Simulation summary

DFT-r2SCAN predicts that Mg3WO6 [P21/c] (remark: has imaginary modes) has a most imaginary phonon frequency of -64 cm-1 and a highest phonon frequency of 851 cm-1. DFT-r2SCAN gives the magnesium manganese titanium nitride Mg2MnTiN4 [P2/m] (remark: has imaginary modes) a most imaginary phonon frequency of -67 cm-1 and a highest phonon frequency of 723 cm-1. DFT-r2SCAN gives InSr2SbO6 [Fm-3m] (remark: has imaginary modes) a most imaginary phonon frequency of -172 cm-1 and a highest phonon frequency of 822 cm-1. r2SCAN+rVV10 gives the silver zirconium selenide Ag4ZrSe4 [I-42m] (remark: has imaginary modes) a most imaginary phonon frequency of -11 cm-1, a highest phonon frequency of 279 cm-1 and a highest longitudinal phonon frequency at gamma of 279 cm-1. DFT-r2SCAN predicts that Cu3NbP4O16 [Pm] (remark: has imaginary modes) has a most imaginary phonon frequency of -82 cm-1. DFT-r2SCAN predicts that BaTiGeO5 [C2/c] (remark: has imaginary modes) has a most imaginary phonon frequency of -167 cm-1 and a highest phonon frequency of 848 cm-1. DFT-r2SCAN gives the copper magnesium plutonium oxide CuMgPu2O8 [Cmmm] (remark: has imaginary modes) a most imaginary phonon frequency of -28 cm-1. r2SCAN+rVV10 gives BaLaAuTe2Se [Cmcm] (remark: has imaginary modes) a most imaginary phonon frequency of -13 cm-1, a highest phonon frequency of 179 cm-1 and a highest longitudinal phonon frequency at gamma of 179 cm-1.